* orthorhombic MgZn<sub>2</sub>S<sub>3</sub> [Cmc2<sub>1</sub>]: HSE06+D3 heat of formation -1.17 eV per atom